Simulation summary

At the DFT (r2SCAN) level, La3 Yb1 in I4/mmm shows a formation energy of 0.02 eV per atom.

At the r2SCAN+rVV10 level, K1 Pt2 Se3 in R3̄m shows a formation energy of -0.72 eV per atom.

At the DFT (r2SCAN) level, F4 Mg1 Pd1 in I4̄ shows a formation energy of -2.46 eV per atom.

According to DFT (r2SCAN), Be1 K2 Se4 Si1 in I4̄2m has a formation energy of -1.04 eV per atom.

According to DFT (r2SCAN), B2 Sc1 Tc1 in Pnma has a formation energy of -0.74 eV per atom.

According to r2SCAN+rVV10, Ag2 P2 Si1 in Ibam has a formation energy of -0.02 eV per atom.

According to DFT (r2SCAN), Cs1 In1 O2 in I4̄2d has a formation energy of -1.67 eV per atom.

According to r2SCAN+rVV10, Cs2 Na1 Sb1 Se4 in I4̄2m has a formation energy of -1.00 eV per atom.

At the DFT (r2SCAN) level, Ga2 In1 Lu1 O6 in P31m shows a formation energy of -2.46 eV per atom.

At the DFT (r2SCAN) level, K7 Rb1 Sn1 Zn1 in P3m1 shows a formation energy of -0.07 eV per atom.

At the DFT (r2SCAN) level, AgPbF in F-43m shows a formation energy of -0.67 eV per atom.

According to DFT (r2SCAN), B2 Ir5 Mg3 in P4/mbm has a formation energy of -0.48 eV per atom.

According to DFT (PBEsol), Nb4CuSn2B in I4/mcm has a formation energy of -0.31 eV per atom.

At the rev-vdW-DF2 level, Sb2SI in R-3m shows a formation energy of -0.20 eV per atom.

At the hybrid DFT (HSE06) level, Na1 O4 Sc1 Zn2 in R3̄m shows a formation energy of -2.24 eV per atom.

According to r2SCAN+D4, Cu2 Li4 S3 in Fmmm has a formation energy of -1.04 eV per atom.

According to DFT (r2SCAN), Ba3 Cs1 Ge4 in Pmm2 has a formation energy of -0.55 eV per atom.

At the r2SCAN+rVV10 level, lithium trifluoroberyllate (LiBeF₃) in R3̄ shows a formation energy of -3.35 eV per atom. Experimentally, LiBeF3 (phase not stated) has a formation enthalpy of -3.4219 eV/atom (298 K).

At the DFT (r2SCAN) level, Ni6 Si1 Te2 in I4mm shows a formation energy of -0.25 eV per atom.

At the r2SCAN+rVV10 level, Al1 Ge1 Li1 Se4 in I4̄ shows a formation energy of -0.80 eV per atom.

At the DFT (r2SCAN) level, epsilon-hafnium dihydride shows a formation energy of -0.55 eV per atom. Experimentally, it has a formation enthalpy of -132.7 kJ/mol.

According to DFT (r2SCAN), Ga2 Li2 Ni1 Zn1 in P3̄m1 has a formation energy of -0.30 eV per atom.

At the DFT (r2SCAN) level, B1 F7 Pb1 Sn1 in Cc shows a formation energy of -2.76 eV per atom.

According to DFT (r2SCAN), half-Heusler LiInGe in F4̄3m has a formation energy of -0.33 eV per atom.

At the DFT (r2SCAN) level, Al1 Ti1 V1 in I4mm (without spin polarization) shows a formation energy of -0.19 eV per atom.

According to r2SCAN+rVV10, As1 Pr1 Pt1 in P6₃/mmc has a formation energy of -1.39 eV per atom.

According to DFT (r2SCAN), Ag2 Cl1 Hg1 I3 in P1 has a formation energy of -0.41 eV per atom.

At the r2SCAN+rVV10 level, beta-lithium orthotantalate in C2/c shows a formation energy of -2.74 eV per atom.

According to hybrid DFT (HSE06), Ge1 Li1 in I4₁/a has a formation energy of -0.29 eV per atom.

At the r2SCAN+rVV10 level, H4 K1 Pd2 in I4/mmm shows a formation energy of -0.04 eV per atom.

At the DFT (r2SCAN) level, TiRu3C in Pm-3m shows a formation energy of -0.25 eV per atom.

At the hybrid DFT (HSE06) level, Bi2 Na2 Sr1 Zn1 in R3̄m shows a formation energy of -0.51 eV per atom.